First-principles data

Calculations on the reaction MoF6* → MoF5* + F* on Mo(110) precovered with 14.3 Zn per nm² (1.12 nm² cell) with r²SCAN+rVV10//rev-vdW-DF2 (remark: the same calculation in rev-vdW-DF2 missed its lab check on clean surfaces' barriers; DFT didn't follow the whole path; the clean surface's value is doubtful; it binds differently on the clean surface) yield a ΔETS relative to the clean surface (gas-phase reference for both) of 1.24 eV.
With rev-vdW-DF2, we obtain for the reaction HCl* → Cl* + H* on Ru(0001) precovered with 7.9 Cl per nm² (1.02 nm² cell) (remark: this method missed its lab check on clean surfaces' barriers; it binds differently on the clean surface; the clean surface's value is doubtful) a ΔETS relative to the clean surface (gas-phase reference for both) of 0.53 eV.
With optB88-vdW//rev-vdW-DF2, we obtain for H2O2* → 2 OH* on CH3C-precovered Rh(111) (6.0 CH3C/nm²) (1.01 nm² cell) (remark: the same calculation in rev-vdW-DF2 missed its lab check on clean surfaces' barriers; the clean surface's value is doubtful) a ΔETS relative to the clean surface (gas-phase reference for both) of -0.01 eV.